[HSE06] MgMnGa₂O₆ [R3]: sizes of the largest moments within atomic spheres (Mn) = 2.67 μB
[HSE06] NaMgMnBr₅ [C2/c]: sizes of the largest moments within atomic spheres (Mn) = 4.42 μB
[HSE06] MnTiO₄ [P2/c]: sizes of the largest moments within atomic spheres (Mn) = 2.61 μB
[HSE06] HgZnCoF₆ [P-31c]: sizes of the largest moments within atomic spheres (Co) = 2.66 μB
[HSE06] RbKMn2Br6 [C2/c]: sizes of the largest moments within atomic spheres (Mn) = 4.41 μB
[HSE06] MgV₃O₇ [Pnma]: sizes of the largest moments within atomic spheres (V) = 0.71 μB
[HSE06] PbUF6 [Cmme]: sizes of the largest moments within atomic spheres (U) = 1.68 μB
[HSE06] CsNiNbO₂F₄ [C2]: sizes of the largest moments within atomic spheres (Ni) = 1.75 μB